Calculated properties

Task: estimate the transition-state theory on r2SCAN+rVV10 result for a single Nb adatom at a B step (with a triangular microfacet) of Ir(111) (remark: this method missed its lab check on barriers; the program warned about an electronic state).
Answer: rate per path of descending the step by a hop (25 °C) 0.0086 s⁻¹, rate per path of descending the step by a hop (100 °C) 7.0 s⁻¹, rate per path of descending the step by a hop (250 °C) 15000 s⁻¹ and rate per path of descending the step by a hop (400 °C) 1e+06 s⁻¹